Calculated properties

Within r2SCAN+rVV10, the band of the rock of CH3 bonded to C (mixed with the rock of CH2 bonded to C and O; the 3rd highest in wavenumber of 3 such; one mode per cell) at the reacting site after the step O-H* + SiMe3(OEt) → O-SiMe2(OEt)* + CH4 on hydroxylated α-cristobalite SiO2(101) (single silanols, 4.9 OH/nm²) (1.6 nm² per periodic cell) (remark: the product may have lower forms) is found to have an assigned motion's contribution to the vibrational band of 36 %.